HfSiO4 (space group I41/amd), Cu on Hf's site, charge 0, spin 3/2, about Cs symmetry, nucleus: Hf with 8 O at 2.08 to 2.27 Å, 3.85 Å from the atom with the most spin by HSE (remark: a lower, rearranged state exists; the ground state is unsure) → Voronoi spin population of the atom -0.009 electrons, d-orbital spin population in the atom's PAW sphere -0.009 electrons
β-Si3N4(0001) with 6.0 NH2 and 6.0 NH per nm², reaction N-Si(NCO)3* + NH3 → N-Si(NCO)2(NH2)* + HNCO (co-reactant's ligand exchange; following N-H* + Si(NCO)4 → N-Si(NCO)3* + HNCO; the grafted Si is bonded to one NH of the surface), 1.50 nm² cell by r²SCAN+rVV10 (remark: this method missed its lab check on barriers; a higher saddle may lie on the way; other bonds change too) → overall Ea (max. rise from any state to a later state, incl. desorption) 0.82 eV